Q: What does ωB97X-D3(BJ) give for gaseous Co(CO)2(NO)(NH3)⁻ (doublet, anion of: amminedicarbonyl(nitrosyl)cobalt) (remark: the ion is at best metastable)?
A: The Hirshfeld spin population on the nitrosyl ligand is 1.49 and the ammine ligand spin population (Hirshfeld) is 0.03.